DFT results

rVV10 gives C22H25Br2NO2S2Si (space group P-1, triclinic) a length of lattice vector a of 8.856 Å, a unit cell dimension b of 9.059 Å, a length of lattice vector c of 15.81 Å, a ρ_calc of 1.652 g/cm³ and an average nearest-neighbour interatomic distance of 1.218 Å.

MS1 gives CrFe5Al2 (space group I4/mmm, tetragonal) (+2.4% [001] uniaxial strain, lateral dimensions fixed) a N(E) within ~0.2 eV of EF of 0.391 states/eV per atom, a spin polarization near EF of 75.45 % and a maximum local spin moment of 2.654 Bohr magnetons.